First-principles data

Q: What does r²SCAN give for La on Ru's site in amorphous Ru46W28N26 (mean over sites) (remark: not checked against measurements; a learned potential made the glass; some hops differ from the host atom's; only 1 site gave a value; sites were chosen for an easy hop of the host's atom)?
A: The binding energy to a neighbouring Ru vacancy (positive if they attract) is 2.45 eV.